Computed values

formula, symmetry, case, method, remark, result
alpha-quartz SiO₂, P3₂21, "pair made of a substitutional C impurity at the O site and a substitutional S impurity at the O site, charge 0, atom: C with 1 S at 1.78 Å and 2 Si at 1.79 Å, part of the defect", r2SCAN ΔSCF, such values missed their lab check, "C 1s XPS chemical shift vs. C on the Si site (q = 0) -9.28 eV; initial-state term of ΔEB(C 1s) (reference: C on the Si site, defect charge 0) -8.00 eV; core-hole screening contribution to the C 1s binding-energy shift with respect to substitutional C_Si with charge 0 -1.28 eV"
"hydroxylated monoclinic ZrO2(-111), with 4.5 bridging OH per nm²", -, "tetrakis(dimethylamido)zirconium adsorbed, 1.33 nm² cell, gas at 10 Pa", transition-state theory on rev-vdW-DF2//r2SCAN+rVV10, not checked against measurements; includes a rearrangement of the surface, "common logarithm of the fraction of sites occupied by the intact molecule at equilibrium at 250 °C, disregarding reactions -0.1"
gaseous TaCl4(NEtMe), -, -, PBE0-D3(BJ), -, dipole moment μ 4.74 D; energy of the highest-lying occupied molecular orbital -7.98 eV; calculated H-L gap 5.05 eV; zero-point vibrational energy 304.6 kJ mol⁻¹; S⦵(298 K) 505 J/(mol K); harmonic frequency of the strongest IR band 356 1/cm
gaseous Co(dmamp)2, -, dmamp: 1-dimethylamino-2-methyl-2-propoxo, r2SCAN-D4//PBE0-D3(BJ), -, energy of the quartet relative to the doublet 44.3 kJ/mol